- tetragonal Sc5Co2Cu (I4/mcm): r2SCAN meta-GGA Sc 3d partial density of states at the Fermi level per eV per Sc atom 0.87, Co 3d partial density of states at the Fermi level per eV per Co atom 0.44, Cu 3d partial density of states at the Fermi level per eV per Cu atom 0.079
- Y3C2Sb (P63/mmc): r2SCAN meta-GGA mean interband ε″ (800–2500 nm) 12